Calculated properties

compound	case	functional	remark	result
amorphous In-Zn oxide (In:Zn = 1:1)	Zn atom (bonded to 4 O; 3.99 Å from the defect) at interstitial H (charge -1; as a hydroxyl; nearest metals Zn at 2.4 Å, Zn at 2.5 Å, Zn at 2.6 Å, Zn at 2.8 Å and In at 3.3 Å)	LAK on r²SCAN geometries	such values missed their lab check; a learned potential made the glass; it may ionize in a larger cell; metals trap two of the electrons, and in HSE06 such forms are almost never as stable as charge +1	electric quadrupole interaction constant C_Q(⁶⁷Zn) 36.9 MHz
amorphous GeSe2	one HF molecule, at one cell's bottleneck, in a ring of 10 Ge and 10 Se atoms, centred 2.55 Å from the nearest atom of the undisturbed glass, closest contact H to Se 2.11 Å	rev-vdW-DF2 on r²SCAN+rVV10 geometries	not checked against measurements; a learned potential made the glass	bottleneck energy of the easiest permeation path through the glass, relative to the permeant in vacuum 0.00 eV; diffusion barrier (highest point on the lowest-barrier path through the glass, relative to the lowest-energy site) 0.41 eV